First-principles data

compound  space group  case  theory  remark  result
C2H4 on O-precovered W(110) (half monolayer, threefold hollows, 2×1 periodicity)  -  molecularly adsorbed at 0.88 per nm²  r2SCAN+rVV10  not checked against measurements  Ead (negative values indicate attraction to the surface) -1.48 eV
bare ruthenium (0001) substrate  -  gain peak (mostly the symmetric C-H stretch of CH2 bonded to N and Ru) in the infrared difference spectrum (after less before, reacting groups only, field normal to the surface, 20 cm-1 line width) of the step NMe2* → MeN=CH2* + H* (earlier: NMe2 is adsorbed alone), supercell cross-section 1.0 nm²  r2SCAN+rVV10  not checked against measurements; the product may have lower forms  IR intensity increase ΔI per cell, as one line of the same peak height 12 km/mol
Ti3SiC2  No. 194  vacancy-mediated migration of Rh, substituting for Si, as a complex with a vacant Si site  r2SCAN  this method missed its lab check; a lower path may be missing  diffusion activation energy at constant vacancy concentration 0.78 eV
wurtzite GaN co-doped with Zn (12.5% of cation sites) and Sn (12.5% of cation sites)  -  fully relaxed, one Ga36Zn6Sn6N48 SQS, uniform switching through the layered hexagonal (P6_3/mmc) structure  r2SCAN+rVV10  -  average anion displacement during polarization switching, measured against the cations 1.284 Å; average dynamical charge per anion along the switching path -2.98 e
clean C54-TiSi2(001)  -  surface Ti atom (bonded to 8 Si, and to Cl and P of the adsorbate; 0.1 Å above the adsorbate-free surface's top heavy atom) beside reacted PCl3 (split into P (on Si and Ti) and 3 × Cl (on Ti)), surface concentration Γ = 0.64 nm⁻²  r2SCAN on r2SCAN+rVV10 geometries  the thin slab distorts; the surface is metastable, as it has a lower form; other products may be lower  ground-state QTAIM charge of Ti 1.42 e; Bader charge of Ti with the core hole (hole charge included) 1.03 e
the 180° domain wall on (110) in polar orthorhombic (Pca21) Hf0.5Zr0.5O2  -  with the tetragonal pattern kept and the polar layers in register, cations ordered in planes that alternate along c  LDA on r2SCAN+rVV10 geometries  not checked against measurements; the cell's two walls differ  γDW 338.9 mJ/m²; domain-wall propagation barrier for one step of the whole wall, O crossing the cation plane 585.3 mJ/m²
H at an O vacancy site in amorphous In La oxide with In and La in the atomic ratio 5:1  -  averaged over sites, Fermi level at EC, chemical potentials from ½O2 and ½H2  r2SCAN  a learned potential made the glass; not checked against measurements  E^f (q = +1) 3.04 eV
bare Si(100), with buckled dimers (p(2×2))  -  C atom (in C5H5; bonded to H and 2 C; C-C 1.36 to 1.47 Å; one of 2 alike) of the adsorbed product of the step MgCp2 → Mg(C5H5)* + C5H5*, coverage 0.85 per nm²  r2SCAN ΔSCF on r2SCAN+rVV10 geometries  its lab check passed, but had no case like this; the product may have lower forms; less sure, as electrons probably drifted into a level that the hole pulls down  binding energy Eb of the carbon 1s level with respect to the vacuum level of the surface without adsorbates (calibrated to one measured line) 289.62 eV